Calculated properties

Calculations on Y substituting for Ga at a prismatic stacking fault (PSF) on (11$\bar{2}$0) in hexagonal GaN (gallium(III) nitride) (P6$_3$mc) (R = 1/2[1$\bar{1}$01], q = 0) with DFT (r2SCAN) (remark: not checked against measurements) yield a segregation energy at the site closest to the fault plane (negative = bound) of -0.351 eV.